{"compound": "CH3NCH2(ads) on CoSi2(110) with Co/Si termination", "method": "rev-vdW-DF2", "remark": "this method missed its lab check", "adsorption energy ΔE_ads (exothermic negative) [eV]": -1.89, "E_form (ref. CH4(g), NH3(g), H2(g)) [eV]": 1.21}
{"compound": "MgCp2 adsorbed on amorphous Al2O3 with 7.2 F per nm²", "system": "coverage 0.90 per nm², intact", "method": "rev-vdW-DF2//r2SCAN+rVV10", "remark": "not checked against measurements; partly dissociated, with a bond stretched by over 18%; one small patch, and a learned potential made the glass; the surface is metastable, as it has a lower form; a bond of the surface opens", "adsorbate binding energy Eb (more negative = stronger binding) [eV]": -1.65}
{"compound": "bare m-HfO2(-111) with adsorbed NH", "system": "coverage 0.76 per nm², intact", "method": "rev-vdW-DF2//r2SCAN+rVV10", "remark": "not checked against measurements", "adsorbate binding energy Eb (more negative = stronger binding) [eV]": -2.54}
{"compound": "WF6 on Si-terminated tetragonal WSi2(112) with 6.4 preadsorbed Cl atoms per nm²", "system": "1.24 nm² cell", "method": "r2SCAN+rVV10//rev-vdW-DF2", "remark": "the same calculation in rev-vdW-DF2 missed its lab check on clean surfaces; the surface itself rearranges; the layer has a lower arrangement that the search missed; may include a further rebuilding of the surface", "adsorption energy ΔE_ads (exothermic negative) [eV]": -0.35}